First-principles data

## bare Si0.5Ge0.5(100), with buckled dimers (p(2×2)), reaction Si3H8 → SiH2(SiH3)* + SiH3*, 1.22 nm² cell, gas at 10 Pa
transition-state theory on optB88-vdW//r2SCAN+rVV10 results
remark: r2SCAN+rVV10 missed its lab check on sticking probabilities; a higher saddle may lie on the way; a lower path may exist; an unconfirmed saddle; one random arrangement of the alloy; with estimated vibrations
log10 of the rate constant of the reaction from the adsorbed state in s⁻¹ (250 °C): 7.9

## pristine Cu(111), reaction Ru(EtCp)2 → C14H17Ru* + H* (by C-H scission; Ru(EtCp)2 = bis(ethylcyclopentadienyl)ruthenium) at a full inhibitor layer of butanoic acid (bound by nPrCOOH → C4H7O2* + ½ H2; 6.1 per nm²), less one molecule per cell,, slab cell with a surface area of 1.48 nm²
r2SCAN+rVV10 results
remark: not checked against measurements; an unconfirmed saddle; the inhibitors move aside, over an unknown barrier
transition-state energy (relative to the separated reactants): 1.55 eV
activation barrier (from the adsorbed state): 2.19 eV
shift of the transition-state energy by the inhibitor (inhibited less uninhibited surface, each at its best site): 1.59 eV

## a-MoO3 with 4.1 OH/nm² (Mo native oxide model), reaction O-H* + MoCl5 → O-MoCl4* + HCl at a full inhibitor layer of (dimethylamino)trimethylsilane (bound by SiMe3(NMe2) + H* → SiC3H9* + C2H7N; 2.7 per nm²), less one molecule per cell,, lateral cell area 1.46 nm², under 10 Pa of gas
transition-state theory on optB88-vdW//r2SCAN+rVV10 results
remark: not checked against measurements; from a constrained structure, not a true saddle; one patch of a glass that a learned potential made; the products lie above the transition state; with estimated vibrations
Arrhenius activation energy of the reaction from the adsorbed state (400 °C): 0.66 eV
log10 of the rate constant of the reaction from the adsorbed state in s⁻¹ (400 °C): 8.2
log10 of the reaction probability per collision (400 °C): -0.4

## amorphous SiO2 with 4.1×10¹⁴ OH/cm², reaction O-H* + Ru(tmm)(CO)3 → O-Ru(CO)3(tmm·H)* (Ru(tmm)(CO)3 = tricarbonyl(trimethylenemethane)ruthenium) at a full inhibitor layer of phenylphosphonic acid (bound by PhPO3H2 + OH* → PC6H6O3* + H2O; 3.4 per nm²), less one molecule per cell,, slab cell with a surface area of 1.45 nm²
ωB97M-V//r2SCAN+rVV10 results
remark: not checked against measurements; one patch of a glass that a learned potential made; the slab has a lower form
transition-state energy (relative to the separated reactants): 0.71 eV
activation barrier (from the adsorbed state): 1.58 eV
shift of the transition-state energy by the inhibitor (inhibited less uninhibited surface, each at its best site): 0.58 eV
reaction energy (from the separated reactants to the adsorbed products): -0.32 eV